silver cadmium telluride (AgCd3Te4) [I-42m, no. 121]
functional: r²SCAN+rVV10
shear modulus: 8 GPa
Young's modulus: 22 GPa

Ni9RuCu2 intermetallic [P-3m1, no. 164]
functional: r2SCAN
shear modulus: 96 GPa
Young's modulus: 250 GPa

hafnium iridium zinc antimonide (Hf3Ir2ZnSb4) [I-42d, no. 122]
functional: r2SCAN
shear modulus: 49.4 GPa
Young's modulus: 132 GPa

hafnium arsenide (Hf2As) [Pnnm, no. 58]
functional: r2SCAN
shear modulus: 75 GPa
Young's modulus: 193 GPa

Ni10Ir5OsTe32 [C2]
functional: r2SCAN
shear modulus: 20 GPa
Young's modulus: 52 GPa

silver magnesium gallium selenide (AgMgGaSe3) [Cm, no. 8]
functional: r²SCAN+rVV10
shear modulus: 15 GPa
Young's modulus: 42 GPa

CuAu6In2 intermetallic [P-62m, no. 189]
functional: PBEsol
shear modulus: 19 GPa
Young's modulus: 55 GPa

Li3CuHgZnSnSiS8 [P1, no. 1]
functional: r2SCAN
shear modulus: 22 GPa
Young's modulus: 58 GPa